Calculated properties

## Zr2CoSi2 (space group Immm)
r²SCAN results
density: 6.254 g/cm³
mean distance to the nearest neighbour: 2.479 Å
lattice constant a: 3.671 Å
lattice constant b: 5.187 Å
lattice constant c: 8.300 Å
mean distance from the Co site to its 4 nearest neighbours: 2.275 Å

## CdHfO$_{3}$ (space group R-3, no. 148), lattice parameters set to CaHfO$_{3}$ values
MACE-MPA-0 (machine-learned potential) results
shear modulus (Hill average): 36.63 GPa
Young's modulus (Hill average): 100.1 GPa
elastic constant C11: 229.4 GPa
elastic constant C12: 118.6 GPa
elastic constant C13: 72.63 GPa
elastic constant C33: 166.4 GPa

## GdH$_{3}$ (space group P6$_{3}$/mmc, no. 194), ε$_{biax}$ = -2% in the (0001) plane
PET-OMat-S (machine-learned potential) results
energy relative to the unstrained cell: 6.313 meV/atom
mean in-plane stress, positive in tension: -5.246 GPa

## MgSc$_{4}$Ir$_{2}$ (space group R-3m, no. 166)
MACE-MPA-0 (machine-learned potential) results
remark: without LO-TO splitting
highest zone-center phonon frequency: 287 cm⁻¹